Within CCSD(T)//PBE0-D3(BJ), the gas-phase reaction Rh(Me-amd)(CO)2 → Rh(CO)2 + Me-amd (Me-amd: N,N'-dimethylacetamidinate) (remark: not checked against measurements; the program warned about an electronic state) is found to have a reaction enthalpy ΔrH at T = 298 K of 414.1 kJ/mol. Within CCSD(T)//ωB97X-D3(BJ), gas-phase silyl group transfer between MoO2F2 and SiH2Cl2 producing MoO2(SiHCl2)F and HF (remark: not checked against measurements; a species has a lower, rearranged form) is found to have an enthalpy change of the reaction at 298 K of 107.3 kJ/mol. Within ωB97M(2)//PBE0-D3(BJ), the gas-phase reaction WCl4 + NH3 → WCl3(NH2) + HCl (remark: not checked against measurements) is found to have a reaction enthalpy ΔHr at T = 298 K of 39.8 kJ/mol. Within r2SCAN-D4//PBE0-D3(BJ), the gas-phase reaction GaBr3 + HF → GaFBr2 + HBr is found to have a reaction enthalpy ΔHr at T = 298 K of 37.3 kJ/mol. the gas-phase reaction HfCpCl3 + HOSiH2OSiH2OH → Hf(OSiH2OSiH2OH)CpCl2 + HCl (second reactant: a molecular model of a pair of neighbouring silanols; surface modeled: silica) was studied in r2SCAN-D4//ωB97X-D3(BJ) (remark: not checked against measurements), where its enthalpy change of the reaction at 298 K equals -17.0 kJ/mol. the gas-phase reaction Mo(acac)3 + H2 → MoH(acac)2 + Hacac (acac: acetylacetonato) was studied in ωB97M-V//PBE0-D3(BJ) (remark: not checked against measurements), where its reaction enthalpy ΔHr at T = 298 K equals 188.3 kJ/mol, its Gibbs free energy of reaction at 298 K and 1 bar equals 159 kJ/mol, its Gibbs free energy of reaction at 500 K and 1 bar equals 138 kJ/mol and its Gibbs free energy of reaction at 700 K and 1 bar equals 119 kJ/mol. Within PBE0-D3(BJ)//ωB97X-D3(BJ), the metathesis reaction NbBr5 + Al(C2H5)3 → Nb(C2H5)Br4 + Al(C2H5)2Br in the gas phase (remark: not checked against measurements) is found to have an enthalpy change of the reaction at 298 K of -65.7 kJ/mol. the gas-phase ligand exchange RhCl3 + Zn(C2H5)2 → Rh(C2H5)Cl2 + Zn(C2H5)Cl was studied in r2SCAN-D4//ωB97X-D3(BJ) (remark: not checked against measurements; a ground state's spin is unsure), where its enthalpy change of the reaction at 298 K equals -185.1 kJ/mol. Within r2SCAN-D4//ωB97X-D3(BJ), the gas-phase ligand exchange Pt(CH2CHCH2)2 + Al(CH3)3 → Pt(CH2CHCH2)(CH3) + Al(CH2CHCH2)(CH3)2 (remark: not checked against measurements) is found to have an enthalpy change of the reaction at 298 K of 109.4 kJ/mol. the gas-phase reaction NH3 + Si(OCH3)(OSiH3)3 → CH3OH + Si(NH2)(OSiH3)3 (second reactant: a molecular model of a methoxy group; surface modeled: silica) was studied in r2SCAN-D4//ωB97X-D3(BJ) (remark: not checked against measurements), where its enthalpy change of the reaction at 298 K equals 50.2 kJ/mol. the gas-phase reaction Al(N(CH3)2)2Cp → AlCp + CH3N(CH3)N(CH3)CH3 was studied in ωB97M(2)//PBE0-D3(BJ) (remark: not checked against measurements), where its reaction enthalpy ΔrH at T = 298 K equals 252.2 kJ/mol. Within r2SCAN+rVV10//PBE0-D3(BJ), the gas-phase reaction Al(CH3CH(CH2)CH3)2Cl → Al(CH3CH(CH2)CH3)Cl + CH3CH(CH2)CH3 (remark: not checked against measurements) is found to have a reaction enthalpy ΔrH at T = 298 K of 299.9 kJ/mol. Within r2SCAN-D4//ωB97X-D3(BJ), the gas-phase reaction HfI4 + Si(OH)(OSiH3)3 → Hf(OSi(OSiH3)3)I3 + HI (second reactant: a molecular model of a lone silanol; surface modeled: silica) (remark: not checked against measurements) is found to have an enthalpy change of the reaction at 298 K of -31.3 kJ/mol. Within r2SCAN-D4//ωB97X-D3(BJ), the abstraction Al(CH3)2Cl(g) + CH3(g) → Al(CH2)(CH3)Cl(g) + CH4(g) is found to have an enthalpy change of the reaction at 298 K of -23.0 kJ/mol. Within r2SCAN-D4//ωB97X-D3(BJ), the gas-phase oxidative addition Ir(EtCp) + CH3OH → IrH(CH3O)(EtCp) (remark: the same calculation in ωB97M-V missed its lab check on transition metals' reaction enthalpies; strong spin-orbit coupling is left out) is found to have an enthalpy change of the reaction at 298 K of -288.1 kJ/mol. the gas-phase reaction SnCl3(NHEt) → SnCl3(NH2) + C2H4 was studied in PBE0-D3(BJ) (remark: not checked against measurements), where its reaction enthalpy ΔHr at T = 298 K equals 83.3 kJ/mol and its ΔS_rxn at 298 K and 1 bar equals 168 J/(mol K).